compound  case  functional  remark  result
a bilayer of PtSSe (S-Pt-Se from the bottom) on PtS2 sliding from AbC AbC to AbC BcA stacking  sites lettered from the bottom, anions in capitals, strained to a common lattice  r2SCAN+rVV10  not checked against measurements  a 3.565 Å; PtS2 layer biaxial strain 1.06 %; in-plane biaxial strain of the PtSSe (S-Pt-Se, bottom to top) layer -1.16 %; magnitude of the electrostatic potential step across a lone PtSSe layer on this lattice 0.736 V; change in the electrostatic potential offset (upper vacuum plateau minus lower) 14.7 mV; 2D ferroelectric polarization (half the magnitude of the out-of-plane dipole change per area on switching) 0.065 pC/m
CuSbP2Se6 (monolayer, CuInP2S6-type)  dipole-up state, relaxation started from a polar geometry  r2SCAN meta-GGA  not checked against measurements  a 6.560 Å; thickness measured from the bottom atomic plane to the top atomic plane 3.58 Å; out-of-plane dipole moment per unit area P_2D (positive upward) 2 pC/m; change in electrostatic potential from the vacuum below to the vacuum above 0.226 V
antiparallel bilayer CdCl2 sliding from AbC AcB to AbC BaC stacking  anion positions in capital letters, lowest atomic plane first  r2SCAN+rVV10  -  in-plane lattice parameter a constrained to the monolayer value 3.812 Å
a parallel bilayer of GeI2 sliding from AbC AbC to AbC BcA stacking  sites lettered from the bottom, anions in capitals  rev-vdW-DF2  not checked against measurements  in-plane lattice parameter a constrained to the monolayer value 4.231 Å
a bilayer of BiTeI (Te-Bi-I from the bottom) on BiTeI (I-Bi-Te from the bottom) sliding from AcB CaB to AcB AbC stacking  sites lettered from the bottom, anions in capitals  optB86b-vdW  not checked against measurements  in-plane lattice parameter a constrained to the monolayer value 4.341 Å; change in the electrostatic potential offset (upper vacuum plateau minus lower) 99.8 mV; 2D ferroelectric polarization (half the magnitude of the out-of-plane dipole change per area on switching) 0.442 pC/m; monolayer (1L) 2D stiffness C11 28.8 N/m; monolayer (1L) 2D stiffness C12 8.2 N/m
an α-In2Se3-type monolayer of GaInS3 (S-Ga-S-In-S from the bottom)  relaxed from a polar start, fourfold metal below and sixfold above  DFT-LDA  not checked against measurements  a 3.707 Å; thickness measured from the bottom atomic plane to the top atomic plane 6.05 Å; central-anion displacement above the metal mid-height 0.274 Å; out-of-plane dipole moment per unit area P_2D (positive upward) -14.40 pC/m; change in electrostatic potential from the vacuum below to the vacuum above -1.626 V
a bilayer of GaSe-type Ga2SeTe (Se-Ga-Ga-Te from the bottom) on SnSe2 sliding from AbC AbbA to AbC BccB stacking  sites lettered from the bottom, anions in capitals, strained to a common lattice  optB86b-vdW  not checked against measurements  a 3.883 Å
bilayer of GaSe-type Ga2SSe (Se-Ga-Ga-S from the bottom) on GaSe sliding from AbbA BaaB to AbbA CbbC stacking  stacking order: bottom → top, anions: uppercase, in-plane lattices: strained to match  DFT-LDA  not checked against measurements  a 3.662 Å; change in the electrostatic potential offset (upper vacuum plateau minus lower) 1.4 mV; 2D ferroelectric polarization (half the magnitude of the out-of-plane dipole change per area on switching) 0.006 pC/m; sliding energy barrier per cell from AbbA BaaB stacking 14.87 meV per unit cell; sliding barrier per area (out of AbbA BaaB stacking) 1.281 meV/Å²; sliding energy barrier out of the AbbA CbbC stacking 11.13 meV per unit cell
a bilayer of ZrSSe (S-Zr-Se from the bottom) on GaSe sliding from AbbA BcA to AbbA CaB stacking  sites lettered from the bottom, anions in capitals, strained to a common lattice  r2SCAN+rVV10  not checked against measurements  a 3.742 Å; GaSe layer biaxial strain -0.22 %; in-plane biaxial strain of the ZrSSe (S-Zr-Se, bottom to top) layer 0.25 %; magnitude of the electrostatic potential step across a lone ZrSSe layer on this lattice 0.076 V; change in the electrostatic potential offset (upper vacuum plateau minus lower) 35.4 mV; 2D ferroelectric polarization (half the magnitude of the out-of-plane dipole change per area on switching) 0.157 pC/m
a bilayer of BiTeBr (Br-Bi-Te from the bottom) on BiTeBr (Te-Bi-Br from the bottom) sliding from AbC AcB to AbC BaC stacking  sites lettered from the bottom, anions in capitals  rev-vdW-DF2  not checked against measurements  in-plane lattice parameter a constrained to the monolayer value 4.279 Å; change in the electrostatic potential offset (upper vacuum plateau minus lower) 18.1 mV; 2D ferroelectric polarization (half the magnitude of the out-of-plane dipole change per area on switching) 0.080 pC/m; monolayer (1L) 2D stiffness C11 29.4 N/m; monolayer (1L) 2D stiffness C12 7.7 N/m
a bilayer of GaSe-type GaInTe2 (Te-In-Ga-Te from the bottom) on GaSe-type GaInTe2 (Te-Ga-In-Te from the bottom) sliding from AbbA BccB to AbbA CaaC stacking  sites lettered from the bottom, anions in capitals  r2SCAN+rVV10  not checked against measurements  in-plane lattice parameter a constrained to the monolayer value 4.176 Å; magnitude of the electrostatic potential step across a lone GaSe-type GaInTe2 layer on this lattice 0.125 V; change in the electrostatic potential offset (upper vacuum plateau minus lower) 51.5 mV; 2D ferroelectric polarization (half the magnitude of the out-of-plane dipole change per area on switching) 0.228 pC/m; interlayer adhesion energy 14.56 meV Å⁻²; sliding barrier ΔE 18.56 meV per unit cell
bilayer of H-MoSeTe (Te-Mo-Se from the bottom) on H-MoSeTe (Se-Mo-Te from the bottom) sliding from AbA BaB to AbA CbC stacking  anion positions in capital letters, lowest atomic plane first  rev-vdW-DF2  not checked against measurements  in-plane lattice parameter a constrained to the monolayer value 3.409 Å
bilayer of HfSSe (S-Hf-Se from the bottom) on HfSSe (Se-Hf-S from the bottom) sliding from AcB CbA to AcB AcB stacking  anion positions in capital letters, lowest atomic plane first  DFT-LDA  not checked against measurements  in-plane lattice parameter a constrained to the monolayer value 3.618 Å; sliding barrier (out of AcB AcB stacking) 35.55 meV per unit cell; sliding barrier per area (out of AcB AcB stacking) 3.135 meV/Å²; sliding barrier (out of AcB CbA stacking) 0.87 meV per unit cell; peak interlayer shear stress (out of AcB AcB stacking) 532 MPa
WSSe bilayer sliding from AbA BcB to AbA CaC stacking, lower layer Se-W-S and upper layer S-W-Se from the bottom  +2% in-plane biaxial strain, sites labeled bottom to top, uppercase for anions and lowercase for cations  optB86b-vdW  not checked against measurements  lattice constant (fixed at the monolayer value under this strain) 3.296 Å; change in the electrostatic potential offset (upper vacuum plateau minus lower) 148.3 mV; 2D ferroelectric polarization (half the magnitude of the out-of-plane dipole change per area on switching) 0.656 pC/m; monolayer (1L) 2D stiffness C11 118.7 N/m; monolayer (1L) 2D stiffness C12 23.5 N/m
Al2Te3 monolayer in the α-In2Se3 structural family  relaxed from polar initial positions, fourfold metal on the lower side, sixfold on the upper  DFT-LDA  not checked against measurements  a 4.036 Å; thickness measured from the bottom atomic plane to the top atomic plane 6.83 Å; central-anion displacement above the metal mid-height 0.437 Å; out-of-plane dipole moment per unit area P_2D (positive upward) -11.66 pC/m; change in electrostatic potential from the vacuum below to the vacuum above -1.317 V
PtSSe over HfS2 (Se, Pt and S planes from the bottom up) under AbC AbC-to-AbC BcA sliding  stacking order: bottom → top, anions: uppercase, in-plane lattices: strained to match  DFT-LDA  not checked against measurements  a 3.580 Å; change in the electrostatic potential offset (upper vacuum plateau minus lower) 68.8 mV; 2D ferroelectric polarization (half the magnitude of the out-of-plane dipole change per area on switching) 0.305 pC/m; barrier to interlayer sliding from the AbC AbC stacking order 32.24 meV per unit cell; area-normalized sliding barrier from AbC AbC stacking 2.904 meV Å⁻²; sliding barrier starting from the AbC BcA stacking configuration 6.19 meV per unit cell
antiparallel bilayer of CdCl2 on GaSe sliding from AbbA BaC to AbbA CbA stacking  stacking order: bottom → top, anions: uppercase, in-plane lattices: strained to match  DFT-LDA  not checked against measurements  a 3.719 Å; change in the electrostatic potential offset (upper vacuum plateau minus lower) 26.7 mV; 2D ferroelectric polarization (half the magnitude of the out-of-plane dipole change per area on switching) 0.118 pC/m; sliding barrier relative to AbbA BaC stacking 12.71 meV per unit cell; sliding barrier per area (out of AbbA BaC stacking) 1.061 meV/Å²; energy barrier for interlayer sliding away from AbbA CbA stacking 11.83 meV per unit cell
AbbA BccB → AbbA CaaC sliding transition in GaSe-type In2SeTe bilayers with Te faces at the interface (Se-In-In-Te below, Te-In-In-Se above)  anion positions in capital letters, lowest atomic plane first  optB86b-vdW  not checked against measurements  in-plane lattice parameter a constrained to the monolayer value 4.169 Å; change in the electrostatic potential offset (upper vacuum plateau minus lower) 75.2 mV; 2D ferroelectric polarization (half the magnitude of the out-of-plane dipole change per area on switching) 0.333 pC/m; monolayer (1L) 2D stiffness C11 47.5 N/m; monolayer (1L) 2D stiffness C12 12.4 N/m
2L InS with parallel GaSe-type layers, sliding AbbA BccB → AbbA CaaC  anion positions in capital letters, lowest atomic plane first  rev-vdW-DF2  not checked against measurements  in-plane lattice parameter a constrained to the monolayer value 3.880 Å; change in the electrostatic potential offset (upper vacuum plateau minus lower) -19.2 mV; 2D ferroelectric polarization (half the magnitude of the out-of-plane dipole change per area on switching) 0.085 pC/m; maximum shear stress along the interlayer sliding path 343 MPa; monolayer (1L) 2D stiffness C11 59.4 N/m; monolayer (1L) 2D stiffness C12 16.8 N/m